Formula; Space group; Functional; Volume-specific absorption cross-section σ_abs/V of a small sphere in H₂O (400–700 nm) [μm²/μm³]; Volume-specific absorption cross-section σ_abs/V of a small sphere in H₂O (700–1350 nm) [μm²/μm³]
Nb2Ni2Al; Cmmm, no. 65; r2SCAN; 11; 4.3